First-principles data

At the HISS level, the (101) face of B2 Nb3 (space group P4/mbm) (5.8 Å film) (remark: doubtful: it includes the strain energy of another functional's geometry) shows an E_surf of 3.8 J m⁻².
At the r2SCAN+rVV10 level, B6 Fe1 Ni5 (space group Amm2) shows an average DOS within approximately ±0.4 eV of the Fermi level of 0.304 states/eV per atom, a spin polarization ratio near the Fermi energy of -4.85 % and a maximum atom-resolved spin moment of 1.587 Bohr magnetons.